Simulation summary

HCl on NH₂/NH-covered amorphous Si₃N₄ (4.3 and 4.3 per nm², respectively) (coverage 0.86 per nm², reacted: split into Cl (unbound) and H (on N), 1 Cl-H bond opened) was studied in rev-vdW-DF2//r²SCAN+rVV10 (remark: not checked against measurements; one small patch, and a learned potential made the glass; the surface is metastable, as it has a lower form; other products may be lower), where its reactive adsorption energy from the gas (negative if exothermic) equals -1.33 eV.
A surface Mo atom (bonded to O and 10 Mo, and to Cl of the adsorbate; 1.1 Å below the adsorbate-free surface's top heavy atom; one of 2 alike) beside intact adsorbed HfCl4 on Mo(110), with half a layer of O in threefold hollows (2×1) (coverage 0.89 per nm²) was studied in r²SCAN on r²SCAN+rVV10 geometries (remark: at best metastable, as a reacted form is lower), where its Bader charge on Mo in the ground state equals 0.39 e, its Bader charge of Mo with the core hole (hole charge included) equals -0.04 e and its spread of the Mo 3d5/2 initial-state shifts across like atoms (highest minus lowest) equals 0.13 eV.
An O atom (neighbours Ga at 1.83 Å (which has 4 O), Zn at 1.93 Å (4 O), Zn at 1.98 Å (5 O); 3.64 Å from the defect) at an O vacancy holding one H (charge -1; as H on metal; the missing O was bonded to 1 In, 1 Ga and 1 Zn; nearest metals Ga at 1.4 Å, In at 1.7 Å, Zn at 2.2 Å, Zn at 3.3 Å and In at 3.5 Å) in amorphous InGaZnO4 was studied in HSE06 on r²SCAN geometries (remark: such values missed their lab check; a learned potential made the glass; metals trap two of the electrons, and in HSE06 such forms are almost never as stable as charge +1), where its ¹⁷O quadrupolar coupling constant C_Q equals 4.58 MHz and its quadrupolar asymmetry equals 0.39.
Within CCSD(T)//ωB97X-D3(BJ), the gas-phase dissociative ionization e⁻ + RhMe → Rh⁺ + CH3 + 2 e⁻ (remark: not checked against measurements; a ground state's spin is unsure; an atom's spin-orbit lowering may be too small) is found to have a thermodynamic threshold energy at 0 K of 9.80 eV.
SiMe3F adsorbed on Si(100)-(2×1), with one H on each dimer atom (intact molecule, surface coverage 0.85 nm^-2) was studied in r²SCAN+rVV10, where its sum of the net atomic Bader charges over the adsorbate equals -0.03 e and its ΔE_vac on adsorption equals -0.45 eV.
Within PBEsol on rescaled r²SCAN geometries, an added fluorine atom in amorphous Ta₂N (in one cell, at the highest saddle of the easiest endless path, with nearby atoms Ta 2.08, Ta 2.10, Ta 2.12, N 2.38, Ta 2.54 Å away, without zero-point energy) (remark: not checked against measurements; a most stable site has a host atom moved to another place, and a lower one may have been missed; for H in metallic glasses such barriers are mostly above the measured ones; a learned potential made the glass) is found to have a diffusivity activation energy (Ea) of 2.73 eV.
Within r²SCAN on r²SCAN+rVV10 geometries, the reaction Si-CH3 + H2O → Si-OH + CH4 of one molecule with one Si-CH3 bond in porous organosilicate glass (SiCOH) with two methyl groups to three Si (modelled as Si27C18O45H54) (at one 1.84 Å bond picked for a low product, with the attacked Si bonded to 3 O and 1 C, and the leaving C to 3 H and 1 Si at angles of 110°, 111° and 111° to the bond) (remark: the same calculation in r2SCAN+rVV10 missed its lab check on reaction energies; the glass is a bond-switching model) is found to have an overall reaction energy from the separated molecule and glass to the reacted glass and gaseous by-product (negative if exothermic) of -1.36 eV.
1-hexene adsorbed on a-SiO₂ with a surface OH coverage of 4.1 per nm² (A = 1.45 nm² per cell) was studied in r²SCAN+rVV10 (remark: one patch of a glass that a learned potential made; the slab has a lower form), where its μ_cell(after adsorption) − μ_cell(before adsorption), positive for the positive end outward equals 0.17 e Å, its adsorption-energy ZPE correction equals 0.04 eV and its entropy change upon adsorption within the harmonic approximation, T = 250 °C, p = 1 bar equals -176 J/(mol K).
Substitutional In on the Hf site in baddeleyite-type HfO₂ (charge 0, spin 1/2, about C1 symmetry, nucleus: O with 3 Hf at 2.09 to 2.15 Å and 1 O at 2.33 Å, 2.33 Å from the atom with the most spin) was studied in HSE06 (remark: a lower, rearranged state exists), where its isotropic part of the ¹⁷O hyperfine tensor equals -46.1 MHz, its ¹⁷O anisotropic HFCC A_aniso (A∥ = A_iso + 2A_aniso) equals -48.7 MHz, its ¹⁷O quadrupole coupling constant equals -4.52 MHz, its η_EFG equals 0.31, its spin density integrated over the atom's Voronoi cell equals 0.296 electrons and its s-orbital spin population in the atom's PAW sphere equals 0.008 electrons.
Within rev-vdW-DF2, OC(O)CC(O)CF₂O on Cu(111) is found to have a Bader net charge Q_ads of -2.08 e, a work function shift on adsorption at 1 adsorbate per 1.41 nm² of 1.03 eV and a highest harmonic wavenumber of the adsorbate of 1680 cm-1.
RuF₅* + BH₂* → RuF₄* + BH₂F* on Ru(0001) was studied in harmonic transition-state theory on rev-vdW-DF2 (remark: this method missed its lab check on barriers; further bonds break past the saddle), where its common logarithm of the rate constant of the forward reaction in s⁻¹ per site, at 200 °C and unit coverages equals 8.2, its common logarithm of the rate constant of the forward reaction in s⁻¹ per site, at 300 °C and unit coverages equals 9.0 and its common logarithm of the rate constant of the forward reaction in s⁻¹ per site, at 400 °C and unit coverages equals 9.5.
Within scalar-relativistic ωB97M-V, a neutral Ca atom interacting with a neutral Ti atom in vacuum (zero of energy at infinitely separated atoms, lowest electronic state obtained) (remark: not checked against measurements) is found to have a pair potential V(r) at r = 1.8 Å of 3.826 eV, a pair potential V(r) at r = 2 Å of 2.163 eV, a pair potential V(r) at r = 2.2 Å of 1.338 eV and a pair potential V(r) at r = 2.4 Å of 0.947 eV.
The reaction Al* + CO(g) → Al(CO)* at a top Al atom (originally bonded to 2 O and 2 F) on amorphous Al₂O₃ (7.2 F nm⁻²) (surface area of 1.11 nm² per cell) was studied in ωB97M-V//r²SCAN+rVV10 (remark: not checked against measurements; a state may be metastable; one patch of a glass that a learned potential made; the surface is metastable, as it has a lower form), where its reaction energy of ligand uptake equals -0.29 eV.
NMe3 adsorbed on bare NiAl(110) (intact molecule, surface coverage 1.08 nm^-2) was studied in r²SCAN+rVV10, where its sum of the net atomic Bader charges over the adsorbate equals -0.09 e and its work function change upon adsorption equals -1.32 eV.
Within r²SCAN with a full core hole, an O atom (neighbours Ga at 1.87 Å (which has 4 O), In at 2.22 Å (6 O), In at 2.32 Å (6 O)) in a-In–Ga–Zn–O with cation ratio In:Ga:Zn = 4:2:3 (quenched structure 1, no defects, broadening of 1 eV, energy axis shifted so the ZnO peak matches experiment) (remark: not checked against measurements; a learned potential made the glass) is found to have an O K-edge XAS peak cross-section (1st of 2 peaks) of 1.06 Mb and a maximum cross-section σ_max of O K-edge absorption peak 2 of 2 of 0.91 Mb.
Within transition-state theory with Eckart tunneling on PW6B95-D3(BJ)//ωB97X-D3(BJ), the vapor-phase conversion of Ru(CO)₄ into RuH(CH₃)(CO)₄ via CH₄ oxidative addition (remark: the same calculation in ωB97M-V missed its lab check on rates; may be far slower at low pressure) is found to have a base-10 logarithm of the limiting high-pressure rate constant k∞ in cm³ molecule⁻¹ s⁻¹ at 100 °C of -23.4, a base-10 logarithm of the limiting high-pressure rate constant k∞ in cm³ molecule⁻¹ s⁻¹ at 200 °C of -21.2, a base-10 logarithm of the limiting high-pressure rate constant k∞ in cm³ molecule⁻¹ s⁻¹ at 300 °C of -19.7 and a base-10 logarithm of the limiting high-pressure rate constant k∞ in cm³ molecule⁻¹ s⁻¹ at 400 °C of -18.7.
Within LAK on r²SCAN geometries, a Zn atom (bonded to 4 O; 2.49 Å from the defect) at an O vacancy holding two H (charge 0; as two H on metals; the missing O was bonded to 1 In, 1 Ga and 2 Zn; nearest metals Ga at 1.8 Å, Zn at 1.8 Å, Zn at 2.5 Å, In at 2.9 Å and Zn at 3.5 Å) in a-In–Ga–Zn–O with cation ratio In:Ga:Zn = 1:3:6 (remark: such values missed their lab check; a learned potential made the glass; includes a lasting rearrangement of the glass) is found to have a zinc-67 quadrupolar coupling C_Q of -18.2 MHz.
Within ωB97X-D3(BJ), gaseous TiCl2(NEtMe) (name: dichloro(ethylmethylamido)titanium) is found to have a zero-point energy EZP of 3.092 eV.
the tetragonal (P42/nmc) phase of Hf₀.₅Zr₀.₅O₂ doped with In on 12.5% of cation sites, with 3.12% of the O sites vacant for charge compensation (zero external stress, random alloy modelled by one Hf₁₄Zr₁₄In₄O₆₂ SQS) was studied in r²SCAN+rVV10 (remark: not checked against measurements; the cell is held, and may deform if free), where its mean optical dielectric constant equals 4.86.
the reactant complex of the gas-phase reaction MoOF4 + Si(NH2)(OSiH3)3 → MoO(NHSi(OSiH3)3)F3 + HF (singlet; second reactant: a molecular model of an amino group on oxide; surface modeled: silicon oxynitride) was studied in ωB97M-V//ωB97X-D3(BJ) (remark: not checked against measurements), where its enthalpy at 298 K with respect to the infinitely separated reactants equals -90.1 kJ/mol.
acetylacetone (enol) adsorbed on hydroxylated rutile SnO2(110), with 4.7 terminal OH and 4.7 bridging OH per nm² (intact molecule, surface coverage 0.78 nm^-2) was studied in r²SCAN+rVV10, where its shortest H-bond distance r(H···O), surface-donated equals 1.73 Å and its maximum change in O–H bond length upon adsorption equals -0.017 Å.
FeB-type TiSi ((100) surface orientation, [010] transport direction, no grain boundaries, purely diffuse surface scattering) was studied in r²SCAN + a Boltzmann size-effect model (remark: not checked against measurements; its bulk resistivity comes from a calculation that missed its lab check), where its line resistivity at 295 K (5 nm CD, aspect ratio 1) equals 74.9 μΩ-cm, its line resistivity at 295 K (10 nm CD, aspect ratio 1) equals 47.9 μΩ-cm and its line resistivity at 295 K (20 nm CD, aspect ratio 1) equals 33.8 μΩ-cm.
Within HSE06, an O vacancy with added H near the interface of amorphous Al2O3 on amorphous In3GaZn2O8 (0.6 Å into the amorphous In3GaZn2O8 from interface 2) (remark: one site in one model; a lower structure may be missing; the passivant doesn't stay bonded at the defect; not checked against measurements) is found to have an Eb (positive if bound) vs. interstitial H 5.3 Å into amorphous In₃GaZn₂O₈, EF at the valence band maximum of amorphous In₃GaZn₂O₈ of -1.05 eV and a binding energy relative to interstitial H 5.3 Å into amorphous In₃GaZn₂O₈, bound positive, midgap Fermi level of amorphous In₃GaZn₂O₈ of -1.05 eV.
Within binary-encounter-Bethe (BEB) theory on Hartree-Fock orbitals with an ωB97M-V threshold, gaseous PO2(OH) (name: hydroxodioxophosphorus) (remark: not checked against measurements) is found to have a total electron ionization cross section at 15 eV of 0.267 Å², a total electron ionization cross section at 20 eV of 1.25 Å², a total electron ionization cross section at 30 eV of 3.34 Å², a total electron ionization cross section at 50 eV of 5.48 Å², a total electron ionization cross section at 70 eV of 6.29 Å² and a total electron ionization cross section at 100 eV of 6.54 Å².
Within HSE06 (relaxed in HSE06), O vacancy in amorphous In–Ga–O with a cation ratio In:Ga of 3:1 (sample average) (remark: a learned potential made the glass; not checked against measurements) is found to have a long-range migration barrier from the lowest-energy site, charge state +2 of 1.45 eV.
Within rev-vdW-DF2, Ti-for-S substitution in a freestanding 2H-phase WS₂ monolayer (remark: a lower bound, as the guest's own compounds aren't counted; not checked against measurements) is found to have a zero-charge defect formation energy, tungsten-rich growth conditions, bulk hcp Ti as reference phase of 1.88 eV and a zero-charge defect formation energy, sulfur-rich growth conditions, bulk hcp Ti as reference phase of 3.13 eV.
Within r²SCAN+rVV10//rev-vdW-DF2, the surface step SiI* + H* → HI* + Si* over Si-terminated CoSi₂(111) (remark: not checked against measurements) is found to have a reaction energy with each species adsorbed separately of 1.75 eV.
Within ωB97X-D3(BJ), the transition state of the gas-phase ligand exchange RhF6 + Al(CH3)3 → Rh(CH3)F5 + Al(CH3)2F (quartet path, step 2 of 2) is found to have an absolute value of the imaginary frequency of 250 cm-1, a length of the additional F-Al bond between the two reactants of 1.86 Å, a Mayer bond order (MBO) of the additional F–Al bond linking the reactants of 0.48, a Hirshfeld partial charge summed over the first reactant's atoms of -0.30 e and a net spin population on the first reactant fragment of 2.34.
Within r²SCAN+rVV10, polar orthorhombic (Pca21) ZrO2 with Ca on 3.12% of the cation sites and compensating vacancies on 1.56% of the O sites ((001) film at -1% biaxial strain, one quasi-random Zr31CaO63 cell, uniform polarization reversal through the tetragonal structure) (remark: this method missed its lab check; real films switch at far lower fields) is found to have a forward intrinsic coercive field (maximum-slope estimate from the switching path) of 8.0 MV/cm and an intrinsic Ec from the steepest slope of the path (backward) of 5.7 MV/cm.
Substitutional Sn on the C site in 4H-SiC (space group P6₃mc) (4H polytype, +2 charge state at the carbon h site) was studied in r2SCAN (remark: rough, as its electronic state depends on the k-points), where its Sn–Si distance (4th nearest Si atom) equals 2.42 Å and its spring constant along the line from tin to the 4th closest silicon atom equals 8.2 eV/Å².
Within CCSD(T)//ωB97X-D3(BJ), the homogeneous gas reaction Ga(CH₃)₃ + CH₃ → Ga(CH₂)(CH₃)₂ + CH₄ (abstraction route) is found to have a 298 K reaction enthalpy of -22.7 kJ/mol.
Within r²SCAN+rVV10, the band of the torsion of CH3 bonded to N (4 modes per cell) at the reacting site after the step Ge-H* + Hf(NEtMe)4 → Ge-Hf(NEtMe)3* + HNEtMe on H–Ge(100)(2×1) with one Ge–H bond per dimer atom (in-plane cell area of 1.3 nm²) (remark: the product may have lower forms) is found to have an intensity-weighted harmonic frequency ΣI_iω_i/ΣI_i of 313 cm-1 and an ω_harm (D in place of H) of 257 cm-1.